Computed values

Within Meep, on r2SCAN with the gap of HSE06, cubic intermetallic MgTiIr₂ (Fm-3m) is found to have a wire-grid polarizer extinction ratio at 365 nm of 41.7 dB and a transmittance of the wire-grid polariser at a wavelength of 365 nm of 63 %. Within Meep, on PBEsol, Hf4Ru7As6 (Im-3m) (gap: HSE06, wavelength: 365, period: 100, width: 30, height: 150) is found to have a wire-grid polarizer extinction ratio at 365 nm of 42.6 dB and a transmittance of the wire-grid polariser at a wavelength of 365 nm of 63 %. Within Meep, on r2SCAN with the gap of HSE06, Mg5Ag2Sb4 (P-42m) is found to have a wire-grid polarizer extinction ratio at 365 nm of 51.0 dB and a transmittance of the wire-grid polariser at a wavelength of 365 nm of 53 %. Within Meep, on r2SCAN with the gap of HSE06, Co4RuBe20Al4Si (R3m) is found to have a wire-grid polarizer extinction ratio at 365 nm of 55.6 dB and a transmittance of the wire-grid polariser at a wavelength of 365 nm of 59 %.